Computed values

Q: What does HSE give for vacancy-compensated Lu-doped Pca2₁ HfO2, Lu on 18.8% of cation sites and vacancies on 4.69% of O sites (at zero stress, single quasirandom Hf26Lu6O61 supercell without domain walls, tensor axes: 1 long axis, 3 along P (P = 0 in fluorite)) (remark: not checked against measurements; the polar phase is strongly distorted; a more distorted form of the stress-free polar phase is lower)?
A: The piezoelectric constant d33 is 0.5 pm/V, the piezoelectric constant d31 is 2.2 pm/V, the piezoelectric constant d32 is -1.2 pm/V, the piezoelectric constant d15 is 5.4 pm/V, the piezoelectric constant d24 is 11.7 pm/V and the piezoelectric constant d33,f of a clamped film (along c) is 0.60 pm/V.

Task: estimate the r²SCAN result for w-ZnO:Mg with Mg at 25% of cation sites, located in every other (0001) cation plane (σ = 0, Zn36Mg12O48 supercell, monodomain) (remark: the same calculation in r2SCAN+rVV10 missed its lab check).
Answer: piezoelectric constant d33 13.1 pm/V, piezoelectric constant d31 -6.1 pm/V, piezoelectric constant d15 -11.3 pm/V and piezoelectric constant d33,f of a clamped film (along c) 6.67 pm/V